When a ScPt$_3$/In$_2$AsP(001) Schottky contact is calculated with r²SCAN, the interfacial energy per unit area (γ$_{int}$) is 0.55 J m⁻². When the Ge$_{0.78125}$Si$_{0.21875}$/Si$_{0.84375}$Ge$_{0.125}$Sn$_{0.03125}$ heterojunction, strained to Si (001) is calculated with HSE06+SOC, the ΔE$_c$ (Si0.84375Ge0.125Sn0.03125 relative to Ge0.78125Si0.21875) is -0.255 eV, the ΔE$_v$ (Ge0.78125Si0.21875 relative to Si0.84375Ge0.125Sn0.03125) is 0.559 eV, the calculated E$_g$(Ge0.78125Si0.21875) is 0.590 eV and the calculated E$_g$(Si$_{0.84375}$Ge$_{0.125}$Sn$_{0.03125}$) is 0.894 eV. We ran r²SCAN on largely disordered SrTi on amorphous HfO2 with 4.5 O/nm² between them (remark: a learned potential made the glass; this method failed its lab check) and found that its effective work function is 3.454 eV. When the 2D heterostructure MoSeTe/PtSTe is calculated with r²SCAN+rVV10 with HSE06 band edges, the ΔE$_c$ (MoSeTe relative to PtSTe) is 0.272 eV. We ran r²SCAN+rVV10 with HSE06 band edges on a film of cubic CoSi$_2$(110) on cubic K$_2$Se(111) (remark: this method failed a lab check: a barrier's change between two metals on one substrate) and found that its Schottky barrier to the conduction band is 2.26 eV and its Schottky barrier to the valence band is 0.70 eV. When amorphous SiO2/largely crystalline HfO2 with an oxide layer of 75% Ta and 25% Dy is calculated with r²SCAN with HSE06's opening (remark: a learned potential made the glass; 4f levels left out), the calculated slab band-gap energy is 4.786 eV. We ran r²SCAN on a NiAs$_2$/ZnO(000-1) Schottky contact and found that its interfacial energy per unit area (γ$_{int}$) is 1.49 J m⁻². When Rh(111) on a Si$_3$N$_4$(10−10) (α-silicon nitride type) substrate is calculated with r²SCAN+rVV10, the metal–substrate distance is 1.90 angstrom.